| Crystal | Symmetry | System | measured | Theory | Remark | Result |
|---|---|---|---|---|---|---|
| NaLa2TlSe4 | P2/m | - | - | PET-OMat-S (machine-learned potential) | - | bulk modulus B0 33 GPa |
| cubic Al1 Cu1 Ir1 Ti1(110) slab | F-43m | t_film = 8.5 Å | - | HSE06 hybrid DFT | - | density of states N(E) averaged over approximately EF ± 0.2 eV 0.499 states/eV per atom |
| Ca4AuZn | P4/mmm | - | - | MACE-MPA-0 (machine-learned potential) | - | V/N 30.3 A^3/atom |
| cubic Hf3N4 | I-43d | F atom occupying a N lattice site, on 1 of 16 sublattice sites | undoped Hf3N4 (cubic (c-Hf3N4), I-43d): band gap = 1.8 eV | HSE06 hybrid DFT | - | computed largest eigenvalue gap in the neighborhood of the Fermi level 2.028 eV; computed ε(lowest unoccupied) − ε(highest occupied) 0.000 eV |
| α-cristobalite SiO2(101) slab | - | t_film = 12.3 Å | bulk SiO2 (phase not stated): band gap = 8.8 eV (approximate value) | DFT (PBEsol) | - | computed bandgap 5.57 eV |
| L12 TiAl3 | Pm-3m | Mg atom occupying an Al lattice site, on 1 of 24 sublattice sites | - | r2SCAN meta-GGA | - | a-axis length 3.969 Å; avg. dopant–NN distance (12 neighbors) 2.834 Å; relative change in mean atomic volume 0.944 % |
| orthorhombic Br3 Cs1(010) slab | Pnma | t_film = 13.1 Å | - | HSE06 hybrid DFT | - | computed Eg (direct) 3.499 eV |
| tetragonal Au1 Cu1 Ni2 | I-4m2 | - | - | DFT (PBEsol) | without LO-TO splitting | highest-frequency Γ mode without LO–TO splitting 247 1/cm |
| tetragonal Co1 Te1 | P4/nmm | - | - | DFT-LDA | - | density of states N(E) averaged over approximately EF ± 0.2 eV 0.955 states/eV per atom; average Fermi velocity 3.056 10⁵ m/s |
| YIr2O6 | - | (11-20) film, about 10 Å thick (on the ordered crystal's own axes), with C for the outermost O | - | MS-B86bl | - | density of states N(E) averaged over approximately EF ± 0.2 eV 0.422 states/eV per atom |
| triclinic S8 Se2 Ta2 W3 | P1 | vanadium atom occupying a Ta lattice site (site 2 of 2), on 1 of 4 sublattice sites | - | r2SCAN meta-GGA | - | density of states N(E) averaged over approximately EF ± 0.4 eV 0.240 states/eV per atom |
| hexagonal Au5 Ba1(10-10) slab | P6/mmm | t_film = 16.0 Å | - | SevenNet-l3i5 (machine-learned potential) | - | surface energy per unit area 0.60 J/m² |
| triclinic ordered Li2MgSnSe0.5S3.5 | P1 | - | - | SevenNet-0 (machine-learned potential) | - | formation energy from the elements -1.04 eV per atom |
| monoclinic B1 Ca1 Pt3 | Pm | neutral Ca vacancy, 30-atom host supercell | - | DFT (PBEsol) | - | density of states N(E) averaged over approximately EF ± 0.4 eV 0.380 states/eV per atom |
| orthorhombic Pd3 Te2 | Cmcm | Pt atom occupying a Pd lattice site (9-fold site), 5.56% Pt-doped | - | r²SCAN-L | - | density of states N(E) averaged over approximately EF ± 0.4 eV 0.562 states/eV per atom |
| trigonal Co1 Mo2 Ni2 Si4(11-20) slab | P-3m1 | t_film = 7.5 Å | - | r2SCAN meta-GGA | - | average distance from each atom to its closest neighbor 2.299 Å; distance between the top and bottom atomic planes of the slab 5.821 Å; shortest interatomic distance 2.236 Å |
| monoclinic Cd1 Cs2 F6 K1 | C2/m | - | - | GAM | - | density of states N(E) averaged over approximately EF ± 0.4 eV 0.726 states/eV per atom |
| UPd2Ge2 | I4/mmm | (100) surface, 6.1 Å film | - | DFT-LDA | not the ground state | computed bandgap 0.00 eV |
| orthorhombic La3 Sn2 Zn2 | Immm | - | - | MACE-MPA-0 (machine-learned potential) | - | Voigt–Reuss–Hill shear modulus 24.14 GPa; VRH Young's modulus 62.56 GPa; polycrystalline Poisson's ratio ν (Hill average) 0.296; vL (polycrystal) 3.590 km/s; vt (polycrystal) 1.934 km/s; Debye temperature derived from elastic moduli 209.6 K |
| hexagonal In1 Pt1 Th1 | P-62m | neutral antisite Pt on the Th sublattice, pure-element reservoirs, 27-atom supercell | - | r²SCAN+D3(BJ) | - | ΔEf 2.49 eV |
| monoclinic C4 Ta2 W1 Zr1 | C2/m | - | - | DFT (PBEsol) | - | Debye temperature derived from elastic moduli 600.5 K |
| tetragonal Ba1 O4 Ru1 | I41/a | - | - | PBEsol+DMFT | not the ground state | largest lasting magnetic moment of any d shell in the paramagnetic regime 1.278 Bohr magnetons; largest instantaneous d-shell magnetic moment 1.957 Bohr magnetons |
| orthorhombic Pd1 Rb2 Se2 | Immm | Cs atom occupying a Rb lattice site, on 1 of 16 sublattice sites | - | HSE12s | - | computed largest eigenvalue gap in the neighborhood of the Fermi level 1.835 eV; computed ε(lowest unoccupied) − ε(highest occupied) 1.835 eV |
| Hf6B3N2 | C2/m | - | - | revTPSS | - | density of states N(E) averaged over approximately EF ± 0.4 eV 0.380 states/eV per atom |
| hexagonal Cu1 Hf5 Sb3 | P63/mcm | neutral Hf vacancy (7-fold site), 36-atom host supercell | - | MS-B86bl | - | density of states N(E) averaged over approximately EF ± 0.4 eV 0.572 states/eV per atom |
| In2GaAl2Sb5 | I-4m2 | (100) surface, 8.9 Å film | - | HSE06 hybrid DFT | - | computed bandgap 1.22 eV |
| monoclinic Sb2 Se1 Te2 | C2/m | - | - | r²SCAN+D3(BJ) | - | formation energy from the elements -0.18 eV per atom |
| orthorhombic ordered BaIn0.5Ga1.5 | Fmmm | neutral In vacancy, pure-element reservoirs, 24-atom supercell | - | optB88-vdW | doubtful: it includes the strain energy of another functional's geometry | ΔEf 1.40 eV |
| hexagonal B1 Mg2 N3 Zn1 | P63/mmc | As atom occupying a N lattice site (5-fold site), 4.17% As-doped | - | HSE06 hybrid DFT | - | computed largest eigenvalue gap in the neighborhood of the Fermi level 1.178 eV; computed ε(lowest unoccupied) − ε(highest occupied) 1.178 eV |
| MoFe3Si2 | P4/mmm | - | - | r2SCAN meta-GGA | - | R(589 nm) 58.45 %; refractive index at 589 nm 4.412; k at 589 nm 3.631; refractive index at 193 nm 2.469; k at 193 nm 1.927 |
| monoclinic ordered Hf0.25Zr0.75Se0.25Te1.75 | Pm | - | - | N12 | - | density of states N(E) averaged over approximately EF ± 0.4 eV 0.300 states/eV per atom |
| hexagonal Ga1 Rh1 Zr1(10-10) slab | P-62m | t_film = 12.5 Å | - | vdW-DF2 | - | density of states N(E) averaged over approximately EF ± 0.2 eV 0.659 states/eV per atom |